Calculated properties

Task: estimate the VASP (PBEsol with hybrid band edges) result for Ge_(1−x)Si_x (x = 40%) doped with 10^17.2 cm⁻³ B and grown at 900 °C (remark: an upper limit).
Answer: log10 of the compensating charge per cm³ 12

Q: What does HSE06 defect energies with mass action give for WS₂ containing 10^20.7 Nb atoms/cm³, grown at 1100 °C and anion richness 0.9 (0 = anion-poor, 1 = anion-rich) (remark: an upper limit)?
A: The log10 of the compensating charge per cm³ is 12.

Q: What does HSE06 defect energies in mass action give for MoS₂–WS₂ mixed crystal with 15% WS₂ and P impurities at a density of 10^17.95 cm⁻³ (growth conditions: 650 °C, anion share 0.67) (remark: an upper limit)?
A: The log10 of the compensating charge per cm³ is 12.

Q: What does our DFT code (r2SCAN) give for SnSe containing 10^18.1 Na atoms/cm³, grown at 200 °C and anion richness 1 (0 = anion-poor, 1 = anion-rich) (remark: an upper limit)?
A: The log10 of the compensating charge per cm³ is 12.